crystal  symmetry  theory  remark  result
Mg2PdO4  Cmmm  DFT (LDA)  -  hole effective mass mh* harmonically averaged over directions 1.812 mₑ
Na2AgRhCl6  R3  r2SCAN+D3(BJ)  doubtful  hole effective mass mh* harmonically averaged over directions 4.545 mₑ
Zn5In2S8  I-4m2  DFT (PBEsol)  -  hole effective mass mh* harmonically averaged over directions 0.463 mₑ; shear modulus (VRH average) 27.51 GPa; VRH-averaged elastic modulus E 71.30 GPa; elastic stiffness c11 102.8 GPa; elastic stiffness c12 24.39 GPa; elastic stiffness c13 47.13 GPa
Al4InNAs4  Imm2  r2SCAN+rVV10  -  hole effective mass mh* harmonically averaged over directions 0.364 mₑ; ΔH_mix relative to In5NAs4 (Imm2) and Al5NAs4 (Imm2) -23.51 meV atom⁻¹
LiAlSe2  I4/mcm  DFT (r2SCAN)  -  hole effective mass mh* harmonically averaged over directions 0.728 mₑ
AgPbBr3  Pm  DFT (r2SCAN)  doubtful  hole effective mass mh* harmonically averaged over directions 1.095 mₑ
CsRbBi2F8  C2  DFT (PBEsol)  doubtful  hole effective mass mh* harmonically averaged over directions 2.217 mₑ
SnC2N4  Pn-3m  DFT (PBEsol)  doubtful  hole effective mass mh* harmonically averaged over directions 1.919 mₑ
RbAg3Se2  P-3m1  LDA (VWN)  -  hole effective mass mh* harmonically averaged over directions 0.523 mₑ
BaMg7O8  P-6m2  AK13  -  hole effective mass mh* harmonically averaged over directions 1.468 mₑ
TeP2O6F2  P-3  r2SCAN+D3(BJ)  -  hole effective mass mh* harmonically averaged over directions 3.147 mₑ
ScPbIO6  P312  mBJ  -  hole effective mass mh* harmonically averaged over directions 0.775 mₑ